With transition-state theory on ωB97M-V//r2SCAN+rVV10, we obtain for the reaction O-[C3H9Si]* + TiBr4 → O-TiBr3* + [C3H9Si]Br at a full inhibitor layer of (dimethylamino)trimethylsilane (bound by SiMe3(NMe2) + H* → SiC3H9* + C2H7N; 0.7 per nm²) on methylated a-SiO2 representing SiOCH, with surface densities of 2.8 nm⁻² for Si-CH3 and 1.4 nm⁻² for OH (at a gas pressure of 10 Pa, in a 1.45 nm² simulation cell) (remark: not checked against measurements; one patch of a glass that a learned potential made; the slab may have a lower form; with estimated vibrations) a log10[k(400 °C)/s⁻¹] for the adsorbed precursor state reacting of 0.3.